formula; method; remark; refractive index n; double refraction; lab value
pyromorphite (Pb5(PO4)3Cl); PBE+D3; of the electrons alone, at long wavelengths; 2.10; 0.00301; refractive index 2.058 (pyromorphite, at 589 nm), size of the birefringence 0.01 (pyromorphite, at 589 nm, uniaxial negative)